Calculated properties

Task: estimate the RPBE//r2SCAN+rVV10 result for the reaction HBr(g) → HBr(surface, split or whole) on initially bare AlN(10-10), after adsorbing 1.1 HBr per nm² (0.93 nm² cell) (remark: not checked against measurements).
Answer: average ΔE of reaction over the coverage range from zero to the present coverage -2.86 eV

Q: What does RPBE//r2SCAN+rVV10 give for the reaction F(g) → F(surface) on initially bare Si0.5Ge0.5(100), with buckled dimers (p(2×2)), after adsorbing 1.6 F per nm² (1.23 nm² slab cell) (remark: r2SCAN+rVV10 missed its lab check on metals; one random arrangement of the alloy)?
A: The average ΔE of reaction over the coverage range from zero to the present coverage is -5.09 eV.

Task: estimate the HSE06//r2SCAN+rVV10 result for the reaction H2O(g) → O(surface) + H2(g) on initially unpassivated, dimerized diamond (100) in the symmetric (2×1) structure, after adsorbing 4.0 oxygen atoms per nm² (1.01 nm² slab cell) (remark: r2SCAN+rVV10 missed its lab check on metals; a rebuilt layer, which a real surface needn't reach; r2SCAN+rVV10's magnetism here may be an artefact).
Answer: average ΔE of reaction over the coverage range from zero to the present coverage -0.22 eV

Task: estimate the rev-vdW-DF2//r2SCAN+rVV10 result for the reaction Cl(g) → Cl(surface) on Ir(111), with a quarter layer of O in fcc hollows (2×2), after adsorbing 7.9 Cl per nm² (1.02 nm² slab cell) (remark: r2SCAN+rVV10 missed its lab check).
Answer: average ΔE of reaction over the coverage range from zero to the present coverage -2.59 eV

Q: What does RPBE//r2SCAN+rVV10 give for the reaction OH(surface) + HCl(g) → Cl(surface) + H2O(g) on α-quartz SiO₂(0001) terminated by 9.7 geminal silanols per nm², after OH → Cl exchange of 3.5 per nm² (1.44 nm² slab cell) (remark: not checked against measurements)?
A: The average ΔE of reaction over the coverage range from zero to the present coverage is 0.48 eV and the interval-averaged reaction energy (coverage from 0.7/nm² to the current coverage) is 0.48 eV.

Task: estimate the RPBE//r2SCAN+rVV10 result for the reaction OH(surface) + HF(g) → F(surface) + H2O(g) on β-Si₃N₄(0001) carrying OH at 6.0 per nm² and NH at 6.0 per nm², with 4.0 OH per nm² converted to F (1.50 nm² slab cell) (remark: not checked against measurements; the starting surface has a lower form).
Answer: average ΔE of reaction over the coverage range from zero to the present coverage -0.47 eV and interval-averaged reaction energy (coverage from 2.0/nm² to the current coverage) -0.46 eV

Q: What does r2SCAN+rVV10 give for the reaction O(surface) + F2(g) → 2 F(surface) + 1/2 O2(g) on initially bare m-ZrO₂(-111) at an oxygen replacement density of 10.5 nm⁻², with 2 F taking the place of each O (1.33 nm² slab cell) (remark: not checked against measurements; a rebuilt layer, which a real surface needn't reach)?
A: The average ΔE of reaction over the coverage range from zero to the present coverage is -4.85 eV.

Q: What does RPBE//r2SCAN+rVV10 give for the reaction N(g) → N(surface) on N/Cu(110) with 5.6 N atoms nm⁻² adsorbed on the originally clean surface (0.72 nm² slab cell) (remark: r2SCAN+rVV10 missed its lab check; a rebuilt layer, which a real surface needn't reach)?
A: The average ΔE of reaction over the coverage range from zero to the present coverage is -4.06 eV.